{"formula": "WMo₂S₆", "sg": "Cm", "case": "nanosheet, 1-layer-thick film", "xc": "MACE-MPA-0+D3(BJ) (machine-learned potential)", "heat of formation [eV per atom]": -0.88}
{"formula": "Ta₅NbSb₂", "sg": "P4̄m2", "xc": "WC", "remark": "doubtful: it includes the strain energy of another functional's geometry", "heat of formation [eV per atom]": -0.16}
{"formula": "GaAlSbAs", "sg": "Pm", "xc": "PBE+D3(BJ)", "heat of formation [eV per atom]": -0.21}
{"formula": "Au4AsP5", "sg": "Cm", "xc": "PET-OMat-S (machine-learned potential)", "heat of formation [eV per atom]": -0.14}
{"formula": "BaSi2", "sg": "I41/amd", "xc": "DFT (PBE)", "heat of formation [eV per atom]": -0.33, "observed": "BaSi2 (Pnma): formation enthalpy = -36.6 kcal/mol, or -0.529 eV/atom (298 K)"}
{"formula": "CdInGaSe₄", "sg": "I4̄", "xc": "MACE-MPA-0+D3(BJ) (machine-learned potential)", "heat of formation [eV per atom]": -0.61}
{"formula": "vanadium(IV) selenide", "sg": "P3̄m1", "xc": "vdW-DF-cx", "remark": "not the ground state; doubtful: it includes the strain energy of another functional's geometry", "heat of formation [eV per atom]": -0.73}
{"formula": "Li₂SiGeTa₂O₁₀", "sg": "C2", "xc": "DFT (PBEsol)", "heat of formation [eV per atom]": -2.61}
{"formula": "K₂ReICl₅", "sg": "I4mm", "xc": "SevenNet-0 (machine-learned potential)", "heat of formation [eV per atom]": -1.26}
{"formula": "Hf₃VO₈", "sg": "Cm", "xc": "DFT (r2SCAN)", "heat of formation [eV per atom]": -3.54}
{"formula": "HfZr2GeSi2N8", "sg": "Pm", "xc": "PET-OMat-S+D3(BJ) (machine-learned potential)", "heat of formation [eV per atom]": -1.09}
{"formula": "NbSnS2Se2", "sg": "P2/m", "case": "sheet, 1 layer", "xc": "PBE+D3(BJ)", "heat of formation [eV per atom]": -0.53}
{"formula": "Tl3Al3Se5Te", "sg": "Cm", "xc": "PBE+D3(BJ)", "heat of formation [eV per atom]": -0.40}
{"formula": "Al5InP3As3", "sg": "Cm", "xc": "DFT (PBE)", "heat of formation [eV per atom]": -0.49}
{"formula": "tetragonal zinc(II) fluoride", "xc": "DFT (r2SCAN)", "heat of formation [eV per atom]": -2.60, "observed": "formation enthalpy = -764 kJ/mol (298 K)"}
{"formula": "NaCl-type indium(II) selenide", "xc": "DFT (LDA)", "remark": "doubtful: it includes the strain energy of another functional's geometry", "heat of formation [eV per atom]": -0.42, "observed": "InSe (phase not stated): formation enthalpy = -118 kJ/mol, or -0.6115 eV/atom (298.15 K)"}
{"formula": "Ge₃Si₃N₈", "sg": "Cc", "xc": "SevenNet-0 (machine-learned potential)", "heat of formation [eV per atom]": -0.62}
{"formula": "In₄B₂As₃P₃", "sg": "P1", "xc": "PET-OMAD-S (machine-learned potential)", "heat of formation [eV per atom]": -0.05}
{"formula": "HfZrTiGeO₈", "sg": "Pmmm", "xc": "DFT (PBEsol)", "remark": "doubtful: it includes the strain energy of another functional's geometry", "heat of formation [eV per atom]": -2.90}
{"formula": "Zn2GeSiN4", "sg": "Pc", "xc": "PBE+D3(BJ)", "remark": "doubtful: it includes the strain energy of another functional's geometry", "heat of formation [eV per atom]": -0.58}
{"formula": "2H-zinc monoselenide", "xc": "DFT (LDA)", "remark": "doubtful: it includes the strain energy of another functional's geometry", "heat of formation [eV per atom]": -0.65, "observed": "ZnSe (F-43m): formation enthalpy = -163 kJ/mol (298 K)"}
{"formula": "CaMn₂PAs", "sg": "P3m1", "xc": "MACE-MPA-0 (machine-learned potential)", "heat of formation [eV per atom]": -0.61}
{"formula": "B2NP", "sg": "P3m1", "xc": "PET-OMAD-S (machine-learned potential)", "heat of formation [eV per atom]": -0.35}
{"formula": "Ca₈BiSb₃O₂", "sg": "Amm2", "xc": "SevenNet-0 (machine-learned potential)", "heat of formation [eV per atom]": -1.62}
{"formula": "Sn₃S₂Se₄", "sg": "Cm", "xc": "DFT (LDA)", "heat of formation [eV per atom]": -0.37}
{"formula": "Ag₂TiWO₆", "sg": "R3", "xc": "DFT (PBE)", "heat of formation [eV per atom]": -1.72}
{"formula": "Sn₃GeSe₈", "sg": "P3̄m1", "case": "nanosheet, 1-layer-thick film", "xc": "PET-OMat-S+D3(BJ) (machine-learned potential)", "heat of formation [eV per atom]": -0.22}
{"formula": "palladium diantimonide", "sg": "Pa3̄", "xc": "DFT (PBEsol)", "heat of formation [eV per atom]": -0.36}
{"formula": "otavite (CdCO3)", "sg": "R-3c", "xc": "DFT (PBEsol)", "heat of formation [eV per atom]": -1.42, "observed": "formation enthalpy = -750.6 kJ/mol, or -1.556 eV/atom (otavite, 298 K)"}
{"formula": "SnSiGe2O8", "sg": "P2", "xc": "MS2", "remark": "doubtful: it includes the strain energy of another functional's geometry", "heat of formation [eV per atom]": -2.04}
{"formula": "Bi₂SbGaTe₆", "sg": "Cm", "case": "nanosheet, 1-layer-thick film", "xc": "MACE-MPA-0 (machine-learned potential)", "remark": "doubtful: it includes the strain energy of another functional's geometry", "heat of formation [eV per atom]": -0.20}
{"formula": "ScZnAlO₄", "sg": "R3m", "xc": "DFT (PBEsol)", "heat of formation [eV per atom]": -2.56}